First-principles data

## gas-phase dissociative ionization e⁻ + SiMe3(dmp) → SiMe2(dmp)⁺ + CH3 + 2 e⁻, dmp: 3-dimethylaminopropyl
r²SCAN-D4//ωB97X-D3(BJ) results
remark: not checked against measurements
thermochemical threshold energy at 0 K: 7.35 eV

## gas-phase dissociation SiCpH2 → SiCpH + H
r²SCAN-D4//ωB97X-D3(BJ) results
remark: not checked against measurements
bond dissociation energy at 0 K: 2.34 eV